At the HSE06 on r2SCAN geometries level, ZnTe (F-43m) with Al on 6.25% of the Zn sites (1.1×10²¹ cm⁻³) (periodic array of neutral dopants, at the undoped r2SCAN+rVV10 lattice, no spin-orbit coupling) (remark: not checked against measurements; the sampled k-points may miss some valleys) shows a Fermi level above the conduction band edge (undoped host with as many electrons in jellium) of 0.724 eV.
At the TASK on r2SCAN geometries level, BP (F-43m) at 6.25% Si occupancy of the B site (2.7×10²¹ Si atoms per cm³) (periodic array of neutral dopants, at the undoped r2SCAN lattice, no spin-orbit coupling) (remark: not checked against measurements; the Fermi level is uncertain) shows a Fermi level above the conduction band edge of 0.500 eV.
According to LAK on r2SCAN geometries, wurtzite CdSe (P6₃mc) with an Al-for-Cd substitution of 6.25%, 1.1×10²¹ per cm³ (periodic array of neutral dopants, at the undoped r2SCAN+rVV10 lattice, no spin-orbit coupling) (remark: not checked against measurements; the Fermi level is uncertain) has a Fermi level above the conduction band edge of 1.396 eV.
According to TASK on r2SCAN geometries, BAs (F-43m) with C on 6.25% of the B sites (2.3×10²¹ cm⁻³) (periodic array of neutral dopants, at the undoped r2SCAN lattice, no spin-orbit coupling) (remark: not checked against measurements; the band is ill-defined at some k-points; the Fermi level is uncertain) has a Fermi level above the conduction band edge of 0.423 eV.
According to r2SCAN, GaP (F-43m) at 6.25% Sn occupancy of the Ga site (1.5×10²¹ Sn atoms per cm³) (periodic array of neutral dopants, at the undoped r2SCAN lattice, no spin-orbit coupling) (remark: not checked against measurements) has a Fermi level above the conduction band edge (undoped host with as many electrons in rigid bands) of 0.309 eV and a density of states at the Fermi level (undoped host with as many electrons in rigid bands) of 9.7e+21 per eV per cm³.
At the r2SCAN level, Zn2SnO4 (P4122) with Mo at 3.12% of the Zn positions and a dopant density of 7.7×10^20 cm^-3 (periodic array of neutral dopants, site beside 6 O, at the undoped r2SCAN lattice, no spin-orbit coupling) (remark: not checked against measurements) shows a Fermi level above the conduction band edge (undoped host with as many electrons in rigid bands) of 0.966 eV and a density of states at the Fermi level (undoped host with as many electrons in rigid bands) of 1.5e+21 per eV per cm³.
At the r2SCAN level, MgZnO2 (Pmc2₁) with 12.5% Nb substitution for Mg (2.6×10²¹ cm⁻³) (ordered alloy, periodic array of neutral dopants, at the undoped r2SCAN lattice, no spin-orbit coupling) (remark: not checked against measurements) shows a Fermi level above the conduction band edge of 1.541 eV.
At the TASK on r2SCAN geometries level, cubic SrTiO3 (Pm-3m) with Nb on 12.5% of the Ti sites (2.1×10²¹ cm⁻³) (periodic array of neutral dopants, at the undoped r2SCAN lattice, no spin-orbit coupling) (remark: not checked against measurements; forms that distort the whole host were lower) shows a Fermi level above the conduction band edge of 0.251 eV.
According to LAK on r2SCAN geometries, α-Ga2O3 (R-3c) with Zr at 6.25% of the Ga positions and a dopant density of 2.6 × 10²¹ /cm³ (periodic array of neutral dopants, at the undoped r2SCAN lattice, no spin-orbit coupling) (remark: not checked against measurements; the band is ill-defined, so it's taken as rigid; the Fermi level is uncertain; dopant states pin the Fermi level, so the carrier count is an estimate) has a Fermi level above the conduction band edge of 1.648 eV.
According to r2SCAN, Br-substituted In2O3 (Ia-3, 1.04% of O atoms replaced, dopant density 4.8×10²⁰ cm⁻³) (periodic array of neutral dopants, at the undoped r2SCAN lattice, no spin-orbit coupling) (remark: not checked against measurements) has a Fermi level above the conduction band edge of 0.843 eV.
At the HSE06 on r2SCAN geometries level, AlP (F-43m) with Sn on 6.25% of the Al sites (1.5×10²¹ cm⁻³) (periodic array of neutral dopants, at the undoped r2SCAN lattice, no spin-orbit coupling) (remark: not checked against measurements) shows a Fermi level above the conduction band edge (undoped host with as many electrons in rigid bands) of 0.534 eV and a density of states at the Fermi level (undoped host with as many electrons in rigid bands) of 5.2e+21 per eV per cm³.
According to LAK on r2SCAN geometries, InGaZnO4 (R3m) doped with tantalum to 4.9×10²⁰ atoms/cm³ (4% of the indium sites) (crystal with Ga and Zn in separate layers, periodic array of neutral dopants, at the undoped r2SCAN lattice, no spin-orbit coupling) (remark: not checked against measurements) has a Fermi level above the conduction band edge (undoped host with as many electrons in rigid bands) of 1.107 eV and a density of states at the Fermi level (undoped host with as many electrons in rigid bands) of 1.7e+21 per eV per cm³.
According to r2SCAN, InSb (F-43m) with S on 6.25% of the Sb sites (9.0×10²⁰ cm⁻³) (periodic array of neutral dopants, at the undoped r2SCAN+rVV10 lattice, no spin-orbit coupling) (remark: not checked against measurements; the Fermi level is uncertain; the doped cell's gap is inverted; the sampled k-points may miss some valleys) has a Fermi level above the conduction band edge of 1.162 eV.
According to HSE06 on r2SCAN geometries, cubic BN (F-43m) containing 2.7×10²¹ cm⁻³ substitutional Se on N sites (3.12% site fraction) (periodic array of neutral dopants, at the undoped r2SCAN lattice, no spin-orbit coupling) (remark: not checked against measurements) has a Fermi level above the conduction band edge (undoped host with as many electrons in rigid bands) of 0.762 eV and a density of states at the Fermi level (undoped host with as many electrons in rigid bands) of 5.7e+21 per eV per cm³.
According to LAK on r2SCAN geometries, V-substituted ZnO (P63mc, Zn-site dopant fraction 2.78%, dopant concentration 1.2×10²¹ cm⁻³) (periodic array of neutral dopants, at the undoped r2SCAN lattice, no spin-orbit coupling) (remark: not checked against measurements) has a Fermi level above the conduction band edge of 1.140 eV.
According to LAK on r2SCAN geometries, Se-doped 3C-SiC (F-43m) with 6.25% of the C sites substituted (3.0×10²¹ cm⁻³) (periodic array of neutral dopants, at the undoped r2SCAN lattice, no spin-orbit coupling) (remark: not checked against measurements) has a Fermi level above the conduction band edge (undoped host with as many electrons in jellium) of 1.415 eV.